formula, case, method, remark, result
polar orthorhombic (Pca21) HfO2 with La on 6.25% of the cation sites and Nb on 6.25% of the cation sites, "(001) thin film, in-plane biaxial strain 0%, one Hf28La2Nb2O64 quasirandom supercell, homogeneous ferroelectric switching along the polar/spacer layer-exchange path", PBEsol, not checked against measurements, "switching barrier E_b 50.2 meV per formula unit; energy of the switched state relative to the initial state, with the dopant sites unchanged -3.0 meV per formula unit; spontaneous polarization P_s (half the switched charge along c) 52.2 μC/cm2"
polar orthorhombic (Pca21) HfO2 with Y on 6.25% of the cation sites and compensating vacancies on 1.56% of the O sites, "(001) film at -1% biaxial strain, one quasi-random Hf30Y2O63 cell, uniform polarization reversal with oxygen crossing the cation planes, through Pbcm", PBEsol, not checked against measurements, "switching barrier E_b 162.5 meV per formula unit; energy of the switched state relative to the initial state, with the dopant sites unchanged 2.7 meV per formula unit; spontaneous polarization P_s (half the switched charge along c) 66.9 μC/cm2"
polar orthorhombic (Pca21) HfO2 with Y on 6.25% of the cation sites and Nb on 6.25% of the cation sites, "(001) film at 0% biaxial strain, one quasi-random Hf28Y2Nb2O64 cell, uniform polarization reversal through the tetragonal structure", r2SCAN+rVV10, not checked against measurements, "switching barrier E_b 67.4 meV per formula unit; energy of the switched state relative to the initial state, with the dopant sites unchanged -3.2 meV per formula unit; spontaneous polarization P_s (half the switched charge along c) 53.6 μC/cm2"
polar orthorhombic (Pca21) Hf0.25Zr0.75O2 with Y on 6.25% of the cation sites and compensating vacancies on 1.56% of the O sites, "fully relaxed, one Zr23Hf7Y2O63 SQS, lowest unconstrained polarization switching pathway found for 32 f.u.", HSE06 on r2SCAN+rVV10 geometries, not checked against measurements, switching barrier E_b 30.8 meV per formula unit